Simulation summary

1. PrRh2Zn9 in I4_1/amd: r²SCAN+rVV10 elongation of the equilibrium crystal shape 1.04, particle flatness (Wulff model) 1, area fraction of the dominant facet family in the Wulff shape 22 %, weighted surface energy of the Wulff shape 1.54 J m⁻², energy of formation of a 5 nm nanocrystal -0.207 eV per atom, equilibrium morphology sphericity 0.98
2. ScMoO4 in Pbcn: r2SCAN elongation of the equilibrium crystal shape 1.194, particle flatness (Wulff model) 1.09, area fraction of the dominant facet family in the Wulff shape 49 %, weighted surface energy of the Wulff shape 1.02 J m⁻², energy of formation of a 5 nm nanocrystal -2.713 eV per atom, equilibrium morphology sphericity 0.93
3. B2 ruthenium monoaluminide: r2SCAN elongation of the equilibrium crystal shape 1, particle flatness (Wulff model) 1, weighted surface energy of the Wulff shape 2.517 J m⁻², energy of formation of a 5 nm nanocrystal -0.449 eV per atom, equilibrium morphology sphericity 0.95
4. Co7Ir in Fm-3m: r2SCAN elongation of the equilibrium crystal shape 1, particle flatness (Wulff model) 1, area fraction of the dominant facet family in the Wulff shape 52 %, weighted surface energy of the Wulff shape 2.399 J m⁻², energy of formation of a 5 nm nanocrystal 0.230 eV per atom, equilibrium morphology sphericity 0.95
5. ordered HgTe0.75S0.25 in P-4m2: r²SCAN+rVV10 (remark: with most of the surface rearranged) elongation of the equilibrium crystal shape 1.15, particle flatness (Wulff model) 1, area fraction of the dominant facet family in the Wulff shape 56 %, weighted surface energy of the Wulff shape 0.22 J m⁻², energy of formation of a 5 nm nanocrystal -0.089 eV per atom, area fraction of {001} facets in the Wulff shape 26 %
6. φ-AgIn2: r²SCAN+rVV10 elongation of the equilibrium crystal shape 1.04, particle flatness (Wulff model) 1, weighted surface energy of the Wulff shape 0.80 J m⁻², energy of formation of a 5 nm nanocrystal 0.085 eV per atom, equilibrium morphology sphericity 0.98, area fraction of {001} facets in the Wulff shape 1.8 %
7. anti-ThCr2Si2-type La2BiO2: r2SCAN elongation of the equilibrium crystal shape 1.1, particle flatness (Wulff model) 1, area fraction of the dominant facet family in the Wulff shape 52 %, weighted surface energy of the Wulff shape 0.71 J m⁻², energy of formation of a 5 nm nanocrystal -2.790 eV per atom, equilibrium morphology sphericity 0.91
8. iron disilicide in Cmce: r²SCAN+rVV10 elongation of the equilibrium crystal shape 1.02, particle flatness (Wulff model) 1.03, area fraction of the dominant facet family in the Wulff shape 32 %, weighted surface energy of the Wulff shape 2.324 J m⁻², energy of formation of a 5 nm nanocrystal -0.077 eV per atom, equilibrium morphology sphericity 0.92
9. Nb3Cd2N in P4_132: r2SCAN elongation of the equilibrium crystal shape 1, particle flatness (Wulff model) 1, area fraction of the dominant facet family in the Wulff shape 41 %, weighted surface energy of the Wulff shape 1.91 J m⁻², energy of formation of a 5 nm nanocrystal -0.196 eV per atom, equilibrium morphology sphericity 0.98
10. TlNi2S2 in I4/mmm: r2SCAN elongation of the equilibrium crystal shape 1, particle flatness (Wulff model) 1.873, weighted surface energy of the Wulff shape 0.32 J m⁻², energy of formation of a 5 nm nanocrystal -0.342 eV per atom
11. Na4SeO5 in P-1: r2SCAN (remark: with most of the surface rearranged) elongation of the equilibrium crystal shape 1.17, particle flatness (Wulff model) 1.047, area fraction of the dominant facet family in the Wulff shape 24 %, weighted surface energy of the Wulff shape 0.62 J m⁻², energy of formation of a 5 nm nanocrystal -1.424 eV per atom, equilibrium morphology sphericity 0.90
12. Hf2TaMn3 in P6_3/mmc: r2SCAN elongation of the equilibrium crystal shape 1.11, particle flatness (Wulff model) 1, area fraction of the dominant facet family in the Wulff shape 35 %, weighted surface energy of the Wulff shape 2.215 J m⁻², energy of formation of a 5 nm nanocrystal 0.153 eV per atom, equilibrium morphology sphericity 0.97